## monoclinic Fe₂Sb₂PS [Pm]
GGA-PBEsol results
mean distance from Fe to its 6 nearest neighbours: 2.386 Å